We ran SOGGA11 on Ag5Ti (P-62m) and found that its theoretical band gap E_g is 0.00 eV. When AlKSe2 (I4/mcm) is calculated with PBEsol, the conduction-band effective mass is 0.21 m₀. When Cu4CdCaO6 (Pmm2) is calculated with OFR2, the average DOS within approximately ±0.4 eV of the Fermi level is 0.287 states/eV per atom. When delta-SnAu is calculated with r²SCAN, the average DOS within approximately ±0.2 eV of the Fermi level is 0.311 states/eV per atom and the mean magnitude of the group velocity on the Fermi surface is 11.87 10⁵ m/s.